First-principles data

monoclinic Cl$_5$LiPu (C2/c, monoclinic) was studied in r2SCAN+rVV10 shifted to the HSE06 gap, where its calculated absorption edge offset above E$_g$ equals 0.07 eV, its E$_{onset}$ (direct absorption, α = 10/μm) equals 3.56 eV, its direct optical absorption coefficient α at λ = 589 nm equals 0.00 per μm and its ideal PCE at 0.5 μm absorber thickness (direct transitions only) equals 8.4 %.
Within r2SCAN shifted to the HSE06 gap, ZrTaO4 (I41md) is found to have a calculated absorption edge offset above E$_g$ of 0.01 eV, an E$_{onset}$ (direct absorption, α = 10/μm) of 0.97 eV, a direct optical absorption coefficient α at λ = 589 nm of 39 per μm and an ideal PCE at 0.5 μm absorber thickness (direct transitions only) of 26.1 %.
Within r2SCAN shifted to the HSE06 gap, tetragonal In$_2$S$_8$Zn$_5$ (I-4m2, tetragonal) is found to have a calculated absorption edge offset above E$_g$ of 0.08 eV, an E$_{onset}$ (direct absorption, α = 10/μm) of 3.92 eV, a direct optical absorption coefficient α at λ = 589 nm of 0.00 per μm and an ideal PCE at 0.5 μm absorber thickness (direct transitions only) of 8.4 %.
monoclinic BiS$_6$Y$_3$ (P2$_1$/m, monoclinic) was studied in r2SCAN shifted to the HSE06 gap, where its calculated absorption edge offset above E$_g$ equals 0.22 eV, its E$_{onset}$ (direct absorption, α = 10/μm) equals 3.42 eV, its direct optical absorption coefficient α at λ = 589 nm equals 0.00 per μm and its ideal PCE at 0.5 μm absorber thickness (direct transitions only) equals 6.1 %.
TlCdBr2Cl (P4/mmm) was studied in r2SCAN+rVV10 shifted to the HSE06 gap, where its calculated absorption edge offset above E$_g$ equals 0.90 eV, its E$_{onset}$ (direct absorption, α = 10/μm) equals 4.95 eV, its direct optical absorption coefficient α at λ = 589 nm equals 0.00 per μm and its ideal PCE at 0.5 μm absorber thickness (direct transitions only) equals 1.7 %.
Within r2SCAN+U shifted to the HSE06 gap, monoclinic Ba$_8$O$_{22}$V$_7$ (C2/m, monoclinic) is found to have a calculated absorption edge offset above E$_g$ of 0.50 eV, an E$_{onset}$ (direct absorption, α = 10/μm) of 2.18 eV, a direct optical absorption coefficient α at λ = 589 nm of 0.00 per μm and an ideal PCE at 0.5 μm absorber thickness (direct transitions only) of 13.8 %.
Within r2SCAN shifted to the HSE06 gap+SOC, rhombohedral H$_2$PaSb (R-3m, rhombohedral) is found to have a calculated absorption edge offset above E$_g$ of 0.12 eV, an E$_{onset}$ (direct absorption, α = 10/μm) of 0.67 eV, a direct optical absorption coefficient α at λ = 589 nm of 63 per μm and an ideal PCE at 0.5 μm absorber thickness (direct transitions only) of 3.9 %.
Within r2SCAN+rVV10 shifted to the HSE06 gap, orthorhombic Cd$_3$S$_2$Te (Fdd2, orthorhombic) is found to have a calculated absorption edge offset above E$_g$ of 0.10 eV, an E$_{onset}$ (direct absorption, α = 10/μm) of 3.15 eV, a direct optical absorption coefficient α at λ = 589 nm of 4.2 per μm and an ideal PCE at 0.5 μm absorber thickness (direct transitions only) of 26.1 %.